Calculated properties

solid-phase Ta<sub>2</sub>Cl<sub>10</sub> (molecular crystal in the C2/m structure, primitive cell of 3 formula units) was studied in rev-vdW-DF2, where its mean Ta-Cl bond length equals 2.382 Å, its minimum intermolecular Cl–Cl distance equals 3.57 Å and its intermolecular d<sub>min</sub>(Ta···Cl) equals 4.29 Å. solid Ta(C5H15N2Si)2(C6F5N)Cl (C5H15N2Si has SMILES CN(C)[N-][Si](C)(C)C, C6F5N has SMILES [N-2]c1c(F)c(F)c(F)c(F)c1F) (molecular crystal in the P21/c structure, primitive cell of 4 formula units) was studied in rev-vdW-DF2, where its mean Ta-Cl bond length equals 2.404 Å, its mean Ta-N bond length equals 2.077 Å, its intermolecular d<sub>min</sub>(Cl···H) equals 2.78 Å, its intermolecular d<sub>min</sub>(Cl···C) equals 3.37 Å and its intermolecular d<sub>min</sub>(F···C) equals 3.03 Å.